formula, space group, case, theory, calculated band gap [eV]
Ba2Zn3Ga, Pmm2, -, optB88-vdW, 0.00
Cd5Pt, "Cmmm, No. 65", -, mBEEF, 0.00
CdBeSe2, "Pmc2_1, No. 26", -, DFT (r2SCAN), 2.06
ZrRh2Ag, P4/mmm, -, hybrid DFT (HSE06), 0.00
InRh, "P6_3/mmc, No. 194", at the lattice parameters of PdIn, PBEsol+DMFT, 0.00
Hf2CdMgO6, "Amm2, No. 38", -, DD-r2SCANH, 5.95
Cs2Sr2PBi, "P4mm, No. 99", -, WC, 0.88
1T-silicon ditelluride, -, +2% [11-20] uniaxial strain, r2SCAN+D3(BJ), 0.00